First-principles data

HSE06+rVV10 on r2SCAN+rVV10 geometries gives lone antimony atom on a free-standing one-layer GaS membrane with one missing S atom in the top face (remark: not checked against measurements; may not be converged) a barrier to pass through the sheet from where it lands (from above) of 3.98 eV and a barrier to pass through the sheet from where it lands (from below) of 1.24 eV. RPBE-D3//r2SCAN+rVV10 gives atomic oxygen on bare m-HfO2(001) (adsorbate loading of 0.95 per nm²) (remark: not checked against measurements; the surface is metastable, as it has a lower form) an adsorption energy (negative if bound) of -2.74 eV and an adsorption energy (against half a free O2 molecule) of 0.15 eV. HSE06//r2SCAN+rVV10 predicts that a rearranged form of amorphous Al2O3 with OH, after replacing 3.6 OH per nm² by Br (1.11 nm² cell) (remark: a rebuilt layer, which a real surface needn't reach; one patch of a glass that a learned potential made) has a highest occupied level of the slab's upper half (relative to vacuum) of -7.77 eV and a lowest unoccupied level of the slab's upper half (relative to vacuum) of -2.99 eV. rev-vdW-DF2 predicts that the adsorbed (CH3)3CNH2 species on the N-terminated (10-11) facet of ε-phase TaN has a shortest bond from adsorbate N to surface Ta of 2.29 Å, a C-C bond length within the adsorbate of 1.53 Å and a C-N bond length within the adsorbate of 1.52 Å. LAK on r2SCAN geometries predicts that a Ga atom (neighbours O at 1.82, 1.88, 1.90 and 1.93 Å; H at 2.04 Å; nearest metal Ga at 2.87 Å; 2.04 Å from the defect) at interstitial H (charge 0; as H on metal; nearest metals Ga at 2.0 Å, Ga at 2.7 Å, Ga at 2.8 Å, Ga at 3.0 Å and Ga at 3.1 Å) in amorphous In-Ga oxide (In:Ga = 1:2) (remark: a learned potential made the glass; the isotropic part lacks core polarization; this form is never the stable one in HSE06) has an isotropic ⁶⁹Ga hyperfine coupling of -133 MHz, a principal ⁶⁹Ga hyperfine value (smallest in size) of -105 MHz, a principal ⁶⁹Ga hyperfine value (middle in size) of -146 MHz and a principal ⁶⁹Ga hyperfine value (largest in size) of -148 MHz. r2SCAN+rVV10 predicts that an adsorbed Cu monomer on O-modified Ru(0001) (¼ ML O) (remark: the slab's magnetism may be an artefact; the added element's arrangement is assumed) has a distance to the nearest Ru atom (at its lowest site) of 2.50 Å, a height above the clean surface's outermost atom (at its lowest site) of 0.88 Å, a Bader charge (at its lowest site) of 0.19 e and a magnitude of its Hirshfeld spin moment (at its lowest site) of 0.00 μB. r2SCAN+rVV10 gives the etch step (*O)3SiF + HF(g) → (*O)2SiF2 + *OH (HF breaking the Si-O back bond) on (101) surface of α-cristobalite SiO2 with 4.9 fluorine atoms per square nanometer (1.63 nm² surface cell) (remark: charges from the smooth valence density) a total Bader charge of the atoms that came from the gas (at the transition state) of -0.09 e and a total Bader charge of the atoms that came from the gas (with the products adsorbed) of -0.14 e. LC-ωPBE-D3(BJ)/SMD//B3LYP-D4 with no outer waters predicts that the aqueous conversion of [Sn(NO3)(H2O)3]⁺ (roughly square pyramidal, singlet, ligand bound by 2 O) to [Sn(NO3)(H2O)2]⁺ (pyramidal, with the ion at the apex, singlet, ligand bound by 2 O) (balanced by liquid water; ligand, in any protonation state: nitrate) (remark: not checked against measurements) has a standard Gibbs energy change at 25 °C of 3.0 kJ/mol. CCSD(T)//ωB97X-D3(BJ) predicts that the gas-phase ion-pair formation e⁻ + V(vinyl)Cl3 → V(vinyl)Cl2⁺ + Cl⁻ + e⁻ (remark: not checked against measurements; some of this molecule's thresholds have a large triples correction; a ground state's spin is unsure) has a thermochemical threshold energy at 0 K of 7.95 eV. rev-vdW-DF2 gives gaseous AlC9H19N2 in the saturated vapor over solid Al2(C7H13N2)2(Me)4 (C7H13N2 has SMILES CC(C)[N-]C1=NCCC1) (P21/c molecular crystal with 2 formula units in the primitive unit cell) (remark: this method missed its lab check on differences between like compounds; melting and decomposition are ignored; this method overstates metal-organics' vapor pressures, on average over tenfold; this functional's sublimation energies depend on the pseudopotentials) a mole fraction (at the temperature where the vapor pressure is 1 Torr) of 1. DFT (PBEsol) predicts that Na/Sc co-doped zinc-blende ZnO (4.17% Na and 4.17% Sc, as fractions of cation sites) (0 GPa, Zn44Na2Sc2O48 quasirandom supercell, single configuration) (remark: the same calculation in HSE06 missed its lab check) has a theoretical band gap (counting any defect levels) of 0.5 eV. RPBE//r2SCAN+rVV10 gives the etch step XeF2(g) → F (on 1 Ir) + XeF (on 1 Ir) (XeF2 breaking its Xe-F bond) on adsorbate-free Ir(111) (1.02 nm² surface cell) (remark: not checked against measurements) a reaction energy (from the separated reactants to the product) of -0.88 eV. r2SCAN-D4//ωB97X-D3(BJ) predicts that the gas-phase dissociative electron attachment e⁻ + Ge(allyl)Me3 → Ge(allyl)Me2 + CH3⁻ (remark: not checked against measurements) has a thermochemical threshold energy at 0 K of 3.25 eV. DFT (PBEsol) gives Hf0.5Zr0.5O2:Sr (6.25 cat%) in the monoclinic P21/c phase with compensating V_O on 3.12% of sites (coherent with the (111) plane of the polar phase at 0% biaxial strain, in its own most stable orientation, one SQS supercell (Hf15Zr15Sr2O62)) (remark: not checked against measurements; the monoclinic phase is strongly distorted) a shortest edge of the pseudocubic cell of 5.107 Å, a middle edge of the pseudocubic cell of 5.176 Å and a longest edge of the pseudocubic cell of 5.414 Å. r2SCAN + T-matrix predicts that a zinc interstitial defect (Zn_i) in AlAs (defect charge of +2) (remark: not checked against measurements; the defect's scattering is probably a little low; a weak resonance can come from the cell's size) has a resonant phonon-scattering frequency of 2.2 THz. r2SCAN + Kubo-Greenwood on PBEsol geometries gives a random distribution of silicon vacancies in CaSi2 (R-3m) (9% of Si sites, equivalent to 6.1 per 100 total lattice sites, no thermal vibrations, isotropic average) (remark: not checked against measurements; over 15% unsure, as the sampled cells differ; the true value may be far higher, owing to localization; functionals differ widely on it) a residual resistivity of 458 μΩ cm and a residual resistivity per defect concentration of 76 μΩ cm per % of sites. HSE06 (relaxed in HSE06) gives an O vacancy in amorphous In-Ga-Zn oxide (In:Ga:Zn = 2:3:1) (174-atom sample no. 2, Fermi level at the conduction band minimum, against ½O2) (remark: a learned potential made the glass; not checked against measurements) a formation energy at the most stable site (charge +2) of 1.84 eV and a formation energy at the most stable site (charge 0) of 2.25 eV. PBEsol (partly with r2SCAN force constants) + T-matrix and Boltzmann transport predicts that an iron interstitial defect (Fe_i) in cubic diamond (C) (charge state 0, 2 unpaired spins) (remark: the same calculation in r2SCAN missed its lab check; leaves out scattering by the defect's spin or reorientation; from a small supercell, whose images affect the defect strongly) has a threshold defect concentration (lowering the lattice thermal conductivity at 300 K by 10%) of 9e+17 cm⁻³ and a threshold defect concentration (lowering the lattice thermal conductivity at 300 K by 50%) of 1.2e+19 cm⁻³. transition-state theory on rev-vdW-DF2//r2SCAN+rVV10 gives the reaction AlMe2(OiPr) → AlMe2* + OiPr* (AlMe2(OiPr) = isopropoxodimethylaluminium) on bare copper(111) (at a gas pressure of 10 Pa, in a 0.88 nm² simulation cell) (remark: this method missed its lab check on sticking probabilities; with estimated vibrations) a log10 of the rate constant of the reaction from the adsorbed state in s⁻¹ (250 °C) of 4.6. DFT (r2SCAN) predicts that a Ga atom (bonded to 5 O; 3.84 Å from the defect) at an O vacancy (charge +2; the missing O was bonded to 3 In and 1 Ga; nearest metals Ga at 1.9 Å, In at 2.3 Å, In at 2.5 Å, In at 2.5 Å and In at 3.4 Å) in amorphous In-Ga oxide (In:Ga = 3:1) (remark: not checked against measurements; a learned potential made the glass; includes a lasting rearrangement of the glass; without the cell's charged background, about 0.2 eV higher per unit of positive charge; with the core hole its sign may differ) has an initial-state Ga 1s binding-energy shift (relative to its element's mean in the defect-free film) of 0.24 eV and an initial-state Ga 1s binding-energy shift (relative to the same atom without the defect) of 0.25 eV. rev-vdW-DF2 predicts that a 4-atom Cu cluster on bare InP(110) (lowest form found, unreacted with the surface) (remark: the same calculation in r2SCAN+rVV10 missed its lab check; an atom lies within the surface; may include a change of the surface itself; includes the cost of raising sunken adatoms to the surface; rests on an intact structure that is metastable against reacting with the surface) has an energy to detach one atom as an isolated adatom of 0.96 eV. r2SCAN+rVV10 predicts that w-Al0.75Sc0.25N:Ga with Ga at 8.33% of cation sites ((0001) monodomain film, in-plane biaxial strain +1%, a single quasi-random Al32Sc12Ga4N48 configuration) has a clamped-ion piezoelectric constant e33 of -0.48 C/m², an internal-strain part of the piezoelectric constant e33 of 2.91 C/m² and a clamped-ion elastic constant C33 of 375 GPa. ωB97X-D3(BJ) gives RhCl3 + BH3 → RhHCl2 + BH2Cl (gas-phase ligand exchange) (remark: a ground state's spin is unsure) a transition-state entropy at 298 K and 1 bar (relative to the separated reactants, singlet path, step 2 of 2) of -164.8 J/(mol K) and a zero-point contribution to the transition-state enthalpy (relative to the separated reactants, singlet path, step 2 of 2) of 12.6 kJ/mol. HSE06 on r2SCAN geometries predicts that an O atom (bonded to 2 In and 2 Zn at 1.97 to 2.20 Å) (the lower in coupling of 2 such) in amorphous In-Zn-O with In:Zn = 1:2 (quenched structure 1, no defects) (remark: such values missed their lab check; a learned potential made the glass) has a quadrupole coupling C_Q of ¹⁷O of 1.41 MHz.